DFT results

non-crystalline InGaZnO4 formed by cooling at 3 kelvin per picosecond, O atom (neighbours Ga at 1.94 Å (which has 5 O), In at 2.08 Å (5 O), In at 2.20 Å (6 O), In at 2.24 Å (6 O)), defect-free, melt-quenched sample 4, broadened by 1 eV, energy scale aligned to the experimental peak of ZnO
functional: r²SCAN with a full core hole
remark: such values missed their lab check; a learned potential made the glass
onset of the O K-edge absorption (where the cross-section reaches 0.25 Mb): 532.04 eV
centroid of the O K-edge absorption (over 528 to 548 eV): 538.59 eV
peak energy of the O K-edge absorption (1st of 2 peaks): 534.3 eV
peak energy of the O K-edge absorption (2nd of 2 peaks): 540.2 eV

densified amorphous SiO2, one Cl2 molecule, at one cell's lowest site, centred 2.75 Å from the nearest atom of the undisturbed glass, closest contact Cl to O 2.80 Å
functional: PBE0-D3(BJ) on r²SCAN+rVV10 geometries
remark: not checked against measurements; the glass is a bond-switching model; for the intact gas, which may also react with the glass
solution energy (from the free gas, negative if bound): -0.03 eV